First-principles data

ordered Zr0.5Ti2.5S4 [No. 65] (+3% axial strain in the [001] direction) was studied in PBEsol, where its density of electronic states g(E) within roughly 0.4 eV on either side of the Fermi level equals 0.690 states/eV per atom and its stress along the uniaxial loading direction (positive for tension) equals 4.349 GPa.